Compound	Space group	Method	Result
CsHgCl3	I4/mcm, tetragonal	HSE06, on r2SCAN's cells	pressure coefficient of the HSE06 band gap -366.2 meV per GPa
CdP4	P21/c, monoclinic	HSE06, on r2SCAN's cells	pressure coefficient of the HSE06 band gap -70.3 meV per GPa
CsRbSe	Pnma, orthorhombic	HSE06, on r2SCAN+rVV10's cells	pressure coefficient of the HSE06 band gap 250.1 meV per GPa
Ca2NCl	R-3m, rhombohedral	HSE06, on r2SCAN's cells	pressure coefficient of the HSE06 band gap -30.6 meV per GPa; volume deformation potential a_V of the HSE06 bandgap 1.97 eV
BaCdS2	R-3m, rhombohedral	HSE06, on r2SCAN's cells	pressure coefficient of the HSE06 band gap 71.0 meV per GPa
K3Na2Se4I	P63/mmc, hexagonal	HSE06, on r2SCAN+rVV10's cells	pressure coefficient of the HSE06 band gap 0.9 meV per GPa
Rb4CuAlTe4	I222, orthorhombic	HSE06, on r2SCAN+rVV10's cells	pressure coefficient of the HSE06 band gap 175.7 meV per GPa
Cs2TeI6	Fm-3m, cubic	HSE06, on r2SCAN+rVV10's cells	pressure coefficient of the HSE06 band gap -192.4 meV per GPa; volume deformation potential a_V of the HSE06 bandgap 2.69 eV
KIn3S4	I422, tetragonal	HSE06, on r2SCAN+rVV10's cells	pressure coefficient of the HSE06 band gap -156.0 meV per GPa
Cs2Te	Fm-3m	HSE06, on r2SCAN's cells	pressure coefficient of the HSE06 band gap 163.8 meV per GPa
RbNaS	P4/nmm, tetragonal	HSE06, on r2SCAN+rVV10's cells	pressure coefficient of the HSE06 band gap 160.3 meV per GPa
cubic perovskite AgZnF3	-	HSE06, on r2SCAN's cells	pressure coefficient of the HSE06 band gap -19.0 meV per GPa